DFT results

the cesium calcium iodide Cs₂CaI₄ [I4/mmm, #139] ((001) biaxial strain, ε = +0.8%) was studied in PET-MAD-S 1.6 (machine-learned potential), where its energy difference ΔE with respect to the unstrained lattice equals 0.565 meV/atom and its mean in-plane stress (negative in compression) equals 0.214 GPa.

Ti₂TaGe₂Si₄ [C222, #21] was studied in revTPSS, where its density of electronic states g(E) within roughly 0.2 eV on either side of the Fermi level equals 0.293 states/eV per atom.